* Sn (tin) (#141), white-tin-type structure, in tension along [110], other stresses relaxed: DFT (r2SCAN) shortest interatomic distance d(Sn–Sn) at the highest stress for pairs that were neighbours before straining 3.11 angstrom, d_max(Sn–Sn) at peak stress over the neighbour pairs of the undeformed lattice 3.17 angstrom